Calculated properties

Formula	Case	Functional	Remark	Result
amorphous indium gallium oxide with an atomic In:Ga ratio of 1:5	Ga atom (bonded to 4 O; 3.71 Å from the defect) at interstitial H (charge +1; as a hydroxyl; nearest metals Ga at 2.4 Å, Ga at 2.5 Å, In at 2.7 Å, Ga at 2.8 Å and Ga at 3.0 Å)	DFT-r2SCAN	not checked against measurements; a learned potential made the glass; without the cell's charged background, about 0.2 eV higher per unit of positive charge; with the core hole its sign may differ	initial-state Ga 1s core-level shift (CLS) from the mean Ga binding energy in the defect-free film 0.15 eV; ΔEB(Ga 1s, initial state) with respect to the same site in the defect-free cell 0.04 eV
H interstitial near Si3N4 on both polar faces of Al0.25Ga0.75N	5.8 Å inside Al0.25Ga0.75N from interface 2, where its N face (000-1) meets Si3N4, charge +1 geometry bonded to 1 N, charge -1 geometry bonded to 3 Al	TASK	one site in one model; the H stays a proton, with its electrons on the stack's own atoms; its depth differs with its charge; the same calculation in HSE06 missed its lab check	effective Hubbard correlation energy U of the defect at charge 0 -3.10 eV